Calculated properties

## MgO (magnesia) in Fm-3m, cobalt incorporated on the magnesium sublattice, charge 0, spin 3/2, about D2h symmetry, nucleus: Co with 6 O at 2.12 to 2.13 Å, part of the defect and with the most spin
PBEsol on HSE06 geometries results
remark: transition-metal guests' couplings missed their lab check; a mean over unlike nuclei or directions; another electronic state than HSE06's; the orbital term is left out, and may be large
⁵⁹Co isotropic hyperfine parameter a: -140 MHz
⁵⁹Co anisotropic HFCC T (A_∥ = a_iso + 2T): -20.2 MHz